PtBa₄(001) surface in P2/m, no. 10 by r²SCAN+rVV10 → E_surf 0.32 J m-2
AlHg₂AgSe₄ in I-42m, no. 121, O interstitial defect by the study of a defect (r²SCAN+rVV10, against HSE06's band edges) → defect formation energy at mid-gap under the most favorable growth conditions 2.86 eV, formation energy of the interstitial with the Fermi level at midgap, referenced to the pure element -1.03 eV
InAuZr in F-43m, no. 216 by r²SCAN → ΔEf -0.08 eV/atom
SnAg₂Ba₂ in Immm, no. 71 by r²SCAN → total magnetic moment per atom 0.00 μB/atom
NdTlS₂ in R-3m, no. 166, neutral vacancy on the S sublattice, S-rich growth conditions by r²SCAN+rVV10 → defect formation enthalpy ΔHf 4.40 eV
Cr₈Y₇LaTe₈O₄₈ in P-1, no. 2 by r²SCAN+U → largest local moment 2.42 μ_B, magnetic polarization J 0.00 T, energy of the lowest non-ferromagnetic order relative to the ferromagnetic state -5 meV per magnetic atom
cadmium cyanamide(01-12) surface in R-3m, no. 166 by r²SCAN+rVV10 → electron affinity Eea calculated with a semilocal XC functional 2.50 eV, semilocal IP 5.25 eV
FeSiB in Cmcm, no. 63 by r²SCAN → bulk modulus B 164 GPa
AlZnON in Pca2₁, no. 29 by r²SCAN → density ρ 4.61 g cm⁻³, formation energy with respect to competing phases 9 meV per atom, cohesion energy 4.86 eV/atom
LaCrAsO in P4/nmm by r²SCAN → shear modulus G 36 GPa, tensile modulus 95 GPa
V₇Y₈SiO₃₂ in I-4, no. 82 by B3LYP (remark: the magnetic order is undecided) → total magnetic moment per atom 0.02 μB/atom
Y4In2O in P21/m, (011) surface by r²SCAN → E_surf 0.98 J m-2
Rh₃₆Ni₂₃CoLa₁₂ in P-6m2, no. 187 by r²SCAN → density ρ 9.76 g cm⁻³, formation energy with respect to competing phases 13 meV per atom, cohesion energy 5.28 eV/atom, density of states at the Fermi level 0.93 per eV per atom
Al₄InAgSe₈ in F-43m, no. 216 by r²SCAN → density ρ 5.02 g cm⁻³, formation energy with respect to competing phases 39 meV per atom, cohesion energy 3.69 eV/atom
pyrochlore terbium stannate by HSE06 (remark: 4f levels left out) → calculated smallest valence-to-conduction band separation at the same k-point 4.54 eV
In₄NiMg(001) surface in I4/mcm, no. 140, spin-restricted by r²SCAN → work function Φ 3.69 eV
Y2Hf2N3 in R-3m by r²SCAN → ΔEf -1.68 eV/atom
beta-strontium orthosilicate(001) surface in P2₁/c, no. 14 by r²SCAN+rVV10 (remark: about 1.3 eV more on a face of like energy) → electron affinity Eea calculated with a semilocal XC functional -0.91 eV, semilocal IP 4.51 eV
Ba2InSe4 in P21/c by r²SCAN+rVV10 → ΔEf -1.67 eV/atom
Mg₅Te₄S in I-4, no. 82 by r²SCAN+rVV10 → density ρ 3.57 g cm⁻³, formation energy with respect to competing phases 28 meV per atom, cohesion energy 3.35 eV/atom
PtTi₃C(100) surface in Imma, no. 74 by r²SCAN → E_surf 2.63 J m-2
BiSr₃O₆ in R-3, no. 148 by r²SCAN (remark: with most of the surface rearranged) → elongation of the Wulff shape 1, equilibrium morphology flatness 1.01, fraction of the Wulff shape covered by the predominant {hkl} family 37 %, area-weighted mean surface energy from the Wulff construction 0.547 J m-2, E_form (5 nm NP) -2.103 eV/atom, sphericity Ψ of the equilibrium particle shape 0.94
BiAl₈Ga₃P₁₂ in P1, no. 1 by B3LYP → calculated energy gap including spin-orbit interaction 1.32 eV, density ρ 3.17 g cm⁻³, formation energy with respect to competing phases 76 meV per atom
Ti₆C in P-31c, no. 163, spin-restricted by r²SCAN → density ρ 4.49 g cm⁻³, cohesion energy 5.36 eV/atom, density of states at the Fermi level 0.524 per eV per atom
Co₂PrGe₂(116) surface in I4/mmm, no. 139, spin-restricted by r²SCAN → work function Φ 3.79 eV
GdS₂H in R-3m, no. 166 by r²SCAN+rVV10 → ΔEf -1.46 eV/atom
Sc₂RaO₂ in I4/mmm, no. 139 by r²SCAN+rVV10 → bulk modulus B 39 GPa
Hf₆C₅O in C2/m, no. 12 by r²SCAN → E_ads(H) from r2SCAN -0.03 eV, E_ads(Cl) from r2SCAN -1.89 eV, r2SCAN-calculated ΔΔE_ads(H − Cl) 1.86 eV
Al3O3N in R-3m, (10-10) surface by r²SCAN+rVV10 → E_surf 2.38 J m-2
Pd5S2 in C2/c, (310) surface by r²SCAN (remark: perhaps lowered by a distortion) → E_surf 0.71 J m-2
Th₂Ge in I4/mcm, no. 140 by r²SCAN+rVV10 → shear modulus G 45 GPa, tensile modulus 115 GPa
silver(III) oxide in Fdd2, no. 43 by HSE06 → calculated smallest valence-to-conduction band separation at the same k-point 2.12 eV, calculated energy gap including spin-orbit interaction 1.91 eV, density ρ 6.90 g cm⁻³, formation energy with respect to competing phases 318 meV per atom; vs measured: density 7.084 g/cm³